| Compound | Space group | Case | Theory | Remark | Formation energy [eV/atom] | experiment |
|---|---|---|---|---|---|---|
| EuLiTeH | P4/nmm | - | mBEEF | doubtful: it includes the strain energy of another functional's geometry | -1.12 | - |
| NbW5 | C2/m | - | vdW-DF3-opt2 | doubtful: it includes the strain energy of another functional's geometry | -0.05 | - |
| Hf3Sn | Pm-3n | - | r2SCAN meta-GGA | - | -0.24 | - |
| Sr2AlInBi4 | P4/mmm | 1 + 1 superlattice | PET-MAD-S 1.6 (machine-learned potential) | - | -0.42 | - |
| ZrMnZn3Hg | R3m | - | HSE06 hybrid DFT | doubtful: it includes the strain energy of another functional's geometry | 0.01 | - |
| Ta4CoNi | Cmme | 1 + 1 superlattice | LAK | - | -0.15 | - |
| Cr3Ge | P63/mmc | - | r2SCAN meta-GGA | - | 0.25 | - |
| Sn3Ge3S2Se2Te2 | Pmn21 | 2 + 2 superlattice | DFT (PBEsol) | - | -0.27 | - |
| Ca2Pd2Ga | Fdd2 | - | r2SCAN+D3(BJ) | doubtful: it includes the strain energy of another functional's geometry | -0.78 | - |
| NbMoRu2Co2 | P-6m2 | 1 + 1 superlattice | LAK | - | 0.08 | - |
| Ba2AgIrS4 | Amm2 | 2 + 2 superlattice | r2SCAN meta-GGA | - | -1.27 | - |
| NbIr3 | Pm-3m | - | RPA@r2SCAN | - | -0.67 | - |
| MoPt3 | Pm-3m | - | SCAN+rVV10 | doubtful: it includes the strain energy of another functional's geometry | -0.23 | - |
| Ni3Cu | C2/m | - | DFT (PBEsol) | - | 0.03 | - |
| Sc3InSe3S3 | R3 | 1 + 1 superlattice | DFT (PBEsol) | - | -1.45 | - |
| zinc metasilicate | R3c | - | LAK | - | -2.28 | ZnSiO3 (phase not stated): formation enthalpy -294.6 kcal/mol (298 K) |